Computed values

We ran PBEsol on RbCdInBr6 (No. 149) and found that its incompressibility is 14 GPa.
When ordered KTe0.5S1.5 (No. 9) is calculated with mBEEF, the reciprocal of the direction-averaged inverse hole effective mass is 4.095 m_e.